DFT results

* Fe4Ac3LaO12 in Pm: r2SCAN+U crystallographic density D_x 8.15 g/cm^3, decomposition energy (negative if stable) 3 meV/atom
* NiTh3As6 in P21/m: r2SCAN crystallographic density D_x 8.90 g/cm^3, decomposition energy (negative if stable) 54 meV/atom, cohesive energy E_c 5.09 eV/atom, density of states at the Fermi level 0.40 per eV per atom
* Zn3N2 in P6/mmm: r2SCAN crystallographic density D_x 2.73 g/cm^3, cohesive energy E_c 2.48 eV/atom [measured: Zn3N2 (cubic, Ia-3): density = 6.22 g/cm³ (298 K)]
* Fe2La2SrO7 in I4mm: r2SCAN+U crystallographic density D_x 6.29 g/cm^3, decomposition energy (negative if stable) 24 meV/atom
* ScAgSe2 in P212121: r2SCAN+rVV10 crystallographic density D_x 5.88 g/cm^3, decomposition energy (negative if stable) 22 meV/atom, cohesive energy E_c 4.46 eV/atom [measured: density = 5.33 g/cm³ (orthorhombic, AgErSe2 type, X-ray density)]
* Ir2CsAs2 in I4/mmm: r2SCAN crystallographic density D_x 9.19 g/cm^3, cohesive energy E_c 4.70 eV/atom, density of states at the Fermi level 0.25 per eV per atom
* MnNi3O4 in Pm-3m: r2SCAN+U crystallographic density D_x 6.37 g/cm^3, decomposition energy (negative if stable) 41 meV/atom
* GdCs5S4 in C2/c: PBE crystallographic density D_x 3.41 g/cm^3, decomposition energy (negative if stable) 12 meV/atom, cohesive energy E_c 3.29 eV/atom
* AlLuCl6 in R3: r2SCAN+rVV10 crystallographic density D_x 3.44 g/cm^3, decomposition energy (negative if stable) 18 meV/atom, cohesive energy E_c 4.25 eV/atom
* AlTa2C MAX phase: PBE crystallographic density D_x 11.51 g/cm^3, decomposition energy (negative if stable) -7 meV/atom, cohesive energy E_c 7.43 eV/atom, density of states at the Fermi level 0.35 per eV per atom [measured: density = 11.46 g/cm³]
* Zr2FeSrCs2F14 in Amm2: r2SCAN+U crystallographic density D_x 4.18 g/cm^3, decomposition energy (negative if stable) 40 meV/atom
* Ni2NaCsH6 in P63/mmc: r2SCAN crystallographic density D_x 4.14 g/cm^3, decomposition energy (negative if stable) 155 meV/atom, cohesive energy E_c 2.59 eV/atom, density of states at the Fermi level 0.01 per eV per atom
* Bi4Ra3O12 in Im-3m: r2SCAN crystallographic density D_x 8.83 g/cm^3, decomposition energy (negative if stable) 34 meV/atom, cohesive energy E_c 4.19 eV/atom, density of states at the Fermi level 0.08 per eV per atom
* FeCrO4 in Cmmm: r2SCAN+U crystallographic density D_x 4.86 g/cm^3, density of states at the Fermi level 0.068 per eV per atom
* Dy3MgBi4 in R3m: r2SCAN crystallographic density D_x 9.14 g/cm^3, decomposition energy (negative if stable) 47 meV/atom, density of states at the Fermi level 0.18 per eV per atom
* NbFeO4 in C2/m: r2SCAN+rVV10 crystallographic density D_x 4.65 g/cm^3, decomposition energy (negative if stable) 18 meV/atom, cohesive energy E_c 6.27 eV/atom
* SnSrN2 in P3m1: r2SCAN crystallographic density D_x 5.67 g/cm^3, cohesive energy E_c 3.88 eV/atom, density of states at the Fermi level 0.071 per eV per atom
* Rb2SiH6 in Fm-3m: r2SCAN+rVV10 crystallographic density D_x 2.63 g/cm^3, decomposition energy (negative if stable) -54 meV/atom, cohesive energy E_c 2.55 eV/atom
* NbLi7N4 in I-42m: r2SCAN crystallographic density D_x 2.78 g/cm^3, decomposition energy (negative if stable) 42 meV/atom, cohesive energy E_c 3.91 eV/atom
* V2NbB6 in P6/mmm: r2SCAN crystallographic density D_x 5.81 g/cm^3, decomposition energy (negative if stable) 10 meV/atom, cohesive energy E_c 6.64 eV/atom, density of states at the Fermi level 0.37 per eV per atom
* Ni3K2Te4 in Fmmm: PBE crystallographic density D_x 4.87 g/cm^3, decomposition energy (negative if stable) 29 meV/atom, cohesive energy E_c 3.29 eV/atom
* OsWB3 in P63mc: r2SCAN crystallographic density D_x 13.68 g/cm^3, cohesive energy E_c 7.20 eV/atom, density of states at the Fermi level 0.24 per eV per atom
* Pb2LiCs in I-42d: r2SCAN crystallographic density D_x 5.80 g/cm^3, decomposition energy (negative if stable) 27 meV/atom, cohesive energy E_c 2.33 eV/atom
* K2CuRhBr6 in Fm-3m: r2SCAN+rVV10 crystallographic density D_x 4.55 g/cm^3, decomposition energy (negative if stable) 47 meV/atom, cohesive energy E_c 3.11 eV/atom